DFT (LDA) run on Cd₆SSe₂Te₃ in Cm, #8, point defect Sb_Te (site 2 of 3), dopant: Sb, 16.7% (remark: doubtful) finished: net μ_spin per cell = 0.218 μB, max. atomic spin moment ms = 0.086 μB
DFT (LDA) run on K₂Li₂ZrTe₄ in C222, #21, point defect Nb_Zr, 1 in every 4 substituted finished: net μ_spin per cell = 1 μB, max. atomic spin moment ms = 0.658 μB
r²SCAN+rVV10 run on MnAt₂ in C2/m, #12, neutral point defect Liᵢ, periodic cell with 36 atoms (remark: doubtful) finished: net μ_spin per cell = 0.000 μB, max. atomic spin moment ms = 4.621 μB
DFT (r2SCAN) run on chalcopyrite CuBSe₂ in I-42d, #122, point defect Pd_Cu, dopant: Pd, 6.25% finished: net μ_spin per cell = 1 μB, max. atomic spin moment ms = 0.419 μB
DFT (PBEsol) run on Mg₂SiO₄ in P-3m1, #164, point defect Ga_Si, 1 in every 6 substituted finished: net μ_spin per cell = 0.986 μB, max. atomic spin moment ms = 0.147 μB
rev-vdW-DF2 run on Hf2SSe3 in P3m1, Nb substituting for Hf (next to 3 S and 3 Se), 1 in 8 finished: net μ_spin per cell = 0.999 μB, max. atomic spin moment ms = 0.533 μB
r²SCAN+rVV10 run on Ba₂CuO₂F in R-3m, #166, point defect Ni_Cu, 1 in every 7 substituted finished: net μ_spin per cell = 1 μB, max. atomic spin moment ms = 0.826 μB
r²SCAN+D3(BJ) run on Ra2LaOsO6 in Fm-3m, neutral Cu interstitial, 30-atom cell (remark: not the ground state) finished: net μ_spin per cell = 8 μB, max. atomic spin moment ms = 1.545 μB
DFT (r2SCAN) run on ordered Si₁.₂₅Ge₁.₇₅N₄ in P1, #1, neutral point defect v_N (site 10 of 16), periodic cell with 28 atoms finished: net μ_spin per cell = 1 μB, max. atomic spin moment ms = 0.252 μB
r²SCAN+D3(BJ)-ATM run on ScSb₃Se₆ in Cm, #8, neutral point defect v_Sb (site 1 of 3), periodic cell with 30 atoms (remark: doubtful: the moment doesn't fit the electron count, so bands are partly filled on this k-mesh) finished: net μ_spin per cell = 0.875 μB, max. atomic spin moment ms = 0.086 μB
r²SCAN+rVV10 run on tetragonal scheelite BiVO₄, point defect Cr_V, 1 in every 4 substituted finished: net μ_spin per cell = 1 μB, max. atomic spin moment ms = 0.816 μB
DFT (r2SCAN) run on RuCoPbO₆ in P312, #149, neutral point defect v_O, periodic cell with 27 atoms (remark: doubtful) finished: net μ_spin per cell = 5.155 μB, max. atomic spin moment ms = 1.159 μB